Relaxed structures from a DFT study of a recoiling Te atom in Sb2Te3; tetradymite structure, bonded to 3 Sb, 140-atom cell at 0 K, at r2SCAN+rVV10's lattice, towards that neighbour, 3° from pointing at a bonded neighbour, 53° from the c axis, on a line that passes 0.2 Å from the Sb atom 3.0 Å ahead

They can include metastable forms, forms that only their symmetry keeps from distorting, and reference structures, such as a clean host or a free molecule. Many lattices were held, and may come from another functional. Learned potentials proposed many of the starting structures, and made any amorphous part.

A supercell after a recoil (56 Sb and 84 Te atoms), relaxed in r2SCAN:
140
Lattice="-10.7144 -8.6604 -10.3616 -6.4286 13.6091 -10.3616 8.5715 -12.3719 -10.3616" pbc="T T T"
Te -6.531 -6.279 -27.393
Te -13.087 0.064 -24.524
Te -6.414 -3.833 -24.42
Te -4.459 -14.907 -24.302
Te -6.568 -11.183 -24.34
Te -8.664 -7.427 -24.337
Te -4.371 -7.427 -24.311
Te -2.17 -3.762 -24.303
Te -10.809 -3.63 -24.29
Sb -10.365 0.507 -23.302
Sb -6.618 -1.107 -23.17
Sb -6.517 -8.648 -22.658
Sb -8.564 -4.933 -22.706
Sb -4.42 -12.44 -22.642
Sb -2.226 -8.748 -22.61
Sb -4.303 -4.977 -22.57
Sb -2.19 -1.263 -22.593
Sb -11.164 -1.931 -22.016
Te -8.635 -2.356 -20.786
Te -2.25 -13.638 -20.663
Te -4.395 -9.939 -20.65
Te -0.089 -9.918 -20.675
Te -6.538 -6.166 -20.695
Te -0.109 -2.531 -20.666
Te 2.058 1.113 -20.707
Te -2.296 1.187 -20.672
Te -2.24 -6.238 -20.642
Te -4.428 -2.457 -20.636
Te -10.844 1.205 -20.255
Te -6.473 1.147 -20.14
Sb -2.243 -11.184 -18.765
Sb -8.721 -7.434 -18.783
Sb -2.273 -3.796 -18.757
Sb -0.112 -0.044 -18.75
Sb -2.227 -18.695 -18.743
Sb -4.425 -14.932 -18.723
Sb -0.049 -14.89 -18.738
Sb -6.583 -11.161 -18.65
Sb -4.439 -7.482 -18.732
Sb 2.085 -3.783 -18.672
Sb -15.113 3.606 -18.692
Sb -2.275 3.655 -18.687
Sb -6.455 -3.681 -18.61
Sb -10.778 3.73 -18.631
Sb -6.557 3.71 -18.58
Sb -10.775 -3.654 -18.53
Sb -4.218 -0.146 -18.459
Sb -12.905 -0.019 -18.465
Sb -8.72 0.055 -18.489
Sb -0.064 -7.502 -18.385
Te -2.208 -16.312 -17.125
Te -4.399 -12.409 -17.029
Te -0.022 -12.407 -17.025
Te -6.595 -8.661 -17.024
Te -2.335 -8.689 -16.969
Te -4.424 -4.99 -16.994
Te -8.737 -4.928 -16.996
Te 2.033 -1.302 -17
Te -0.085 2.443 -17.018
Te 4.084 -5.069 -16.896
Te -0.146 -4.968 -16.944
Te -2.109 -1.348 -16.904
Te -13.013 2.387 -16.91
Te -4.335 2.441 -16.904
Te -10.831 6.227 -16.929
Te -6.563 6.271 -16.911
Te -6.414 -1.321 -16.837
Te -8.692 2.508 -16.826
Te -10.891 -1.299 -16.714
Sb 2.019 -8.674 -16.603
Te -2.094 -14.045 -14.854
Te 0.213 -9.687 -14.568
Te 2.191 -13.652 -14.207
Te -4.463 -9.838 -14.092
Te -4.439 4.906 -14.051
Te -8.787 -9.886 -14.039
Te 4.313 -9.912 -14.036
Te -10.833 -6.23 -13.988
Te -6.536 -6.188 -13.969
Te -2.263 -6.182 -14.007
Te -8.677 -2.497 -13.955
Te -4.366 -2.466 -13.957
Te -10.85 1.193 -13.961
Te -6.538 1.188 -13.986
Te -2.236 1.261 -13.977
Te -8.699 4.904 -13.995
Te 2.02 -6.144 -13.924
Te -0.097 -2.444 -13.923
Te -6.431 8.524 -13.86
Sb 1.99 -11.117 -12.729
Sb -6.624 -11.038 -12.562
Sb -4.405 -7.523 -12.364
Sb -2.31 3.625 -12.371
Sb 6.339 -11.247 -12.259
Sb -8.628 -7.405 -12.287
Sb -0.064 -7.401 -12.339
Sb -10.803 -3.767 -12.308
Sb -2.265 -3.746 -12.272
Sb 2.035 -3.707 -12.253
Sb -4.398 -0.012 -12.253
Sb -6.538 3.652 -12.319
Te -1.14 -11.809 -12.228
Sb 4.192 -7.488 -12.169
Sb -6.522 -3.673 -12.217
Sb -8.665 -0.006 -12.21
Sb -0.055 0.031 -12.191
Sb -8.672 7.322 -12.246
Sb -4.421 7.324 -12.225
Sb -6.471 11.069 -12.155
Te 1.967 -8.763 -10.295
Te -6.522 -8.726 -10.32
Te 6.307 -8.727 -10.322
Te -0.129 -5.055 -10.346
Te -8.666 -4.995 -10.349
Te -4.387 -4.98 -10.292
Te 4.166 -5.008 -10.28
Te -6.52 -1.234 -10.332
Te -2.242 -1.244 -10.307
Te 2.031 -1.224 -10.294
Te -4.364 2.505 -10.349
Te -0.087 2.56 -10.331
Te -6.487 6.106 -10.28
Te -4.35 9.799 -10.275
Te -2.276 -8.769 -10.183
Sb -6.504 -6.278 -8.365
Sb -2.267 -6.335 -8.387
Sb -2.242 1.245 -8.437
Te -4.173 5.076 -8.432
Sb 1.972 -6.293 -8.331
Sb -4.36 -2.534 -8.32
Sb -0.151 -2.501 -8.276
Sb -6.498 1.36 -8.101
Te -6.518 -3.777 -6.662
Te -0.122 -0.003 -6.682
Te -2.209 3.731 -6.654
Te 4.169 -7.481 -6.633
Te -2.25 -3.72 -6.63
Te 2.004 -3.741 -6.636
Te -4.319 0.018 -6.645
Te -2.193 -1.337 -3.584
